Crystal; Case; Method; Remark; Isotropic part of the ¹³⁹La hyperfine tensor [MHz]; Axial component T of the ¹³⁹La A-tensor (A∥ = a_iso + 2T) [MHz]
A-La2O3; nitrogen replacing oxygen adjacent to germanium replacing lanthanum (N_O–Ge_La), charge +1, spin 1/2, on the O site with 4 La at a mean 2.39 Å, about C1 symmetry, nucleus: La with 6 O at 2.35 to 2.75 Å and 1 N at 2.61 Å, 2.61 Å from the atom with the most spin; DD-PBE0 on HSE06 geometries; "this charge is never the stable one; the isotropic part lacks core polarization"; 2.25; 7.66